1. NH<sub>2</sub>O⁻-induced Si–Si cleavage of Si(SiH<sub>3</sub>)(OH)<sub>2</sub>-SiH<sub>3</sub> in water (cluster model for Si), 3 further explicit waters, etchant at 1 mol/L, associative path: LC-ωPBE-D3(BJ)/SMD//B3LYP-D4 (remark: this method missed its lab check; the change with temperature is unreliable) base-10 logarithm of the per-bond Eyring rate in s⁻¹ at 80 °C and an etchant concentration of 1 mol L⁻¹ 7.1
2. Si–Si bond scission in SiH<sub>2</sub>(SiH<sub>3</sub>)-SiH<sub>3</sub> (Si cluster model) by aqueous HF in the presence of HCl, 3 further explicit waters, etchant at 1 mol/L, its parts already together, direct path with no adduct: r²SCAN-D4/SMD//B3LYP-D4 (remark: this method missed its lab check; the change with temperature is unreliable) log10 of the per-bond transition state theory rate in s⁻¹ at 80 °C with 1 M preformed etchant complex -8.2